Th2N2Se (I4/mmm), on the lattice of Th2N2Te; r2SCAN meta-GGA (remark: without LO-TO splitting); ω_max(Γ) 533 cm-1
intermetallic W3Mn3Pt2 (P-6m2, No. 187); MACE-MPA-0 (machine-learned potential); volume per atom 14.8 Å³ per atom
BaHg2Si2Te7 (Pc, No. 7); DFT (PBEsol); volume per atom 33.1 Å³ per atom
barium strontium tantalum oxide (BaSrTa2O6) (Amm2, No. 38); DFT (PBE); E_form -2.70 eV/atom
PrCrB4 (Pbam); DFT (PBE); a-axis length 6.067 Å; b 11.74 Å; lattice parameter c 3.570 Å
TaMo7 (C2/m); DFT (PBE); electronic density of states near the Fermi level (within about 0.2 eV) 0.555 states/eV per atom
In2AlGaSb3As (Cm, No. 8); r2SCAN meta-GGA; conduction-band effective mass 0.04 m_0
hafnium zirconium titanium nitride (Hf2ZrTiN4) (P2/m, No. 10), (001) in-plane biaxial strain of -0.5%; PET-OMat-S (machine-learned potential); volume per atom 11.3 Å³ per atom